DFT results

Formula; Space group; System; Functional; Electron effective mass m* [m_0]
InGaO3; P61; -3% uniaxial strain along [0001], other dimensions held; GGA-PBEsol; 0.31
Cs6OSe2; P-3m1, trigonal; cell parameters taken from Rb6OSe2; HSE; 0.46
Na4GaCl5; C2/m; -2% biaxial strain in the (001) plane; GGA-PBEsol; 1.25
Ga2Al2PAs3; P3m1; -1% uniaxial strain along [0001]; GGA-PBEsol; 0.14